Mo5C2 (C2/c), interstitial S by r²SCAN → Eb of one added S atom -1.43 eV, relaxation volume Ω_rel of an interstitial sulfur atom 15.8 Å³, total magnetic moment of the cell with one extra S atom relative to the pristine cell 0.00 μ_B
CrIr3 (Pm-3m) by r²SCAN → mass per unit volume 18.93 g/cc, formation energy ΔEcp relative to the most competing phases -38 meV/atom, atomisation energy per atom 6.46 eV atom⁻¹, N(EF) 0.70 per eV per atom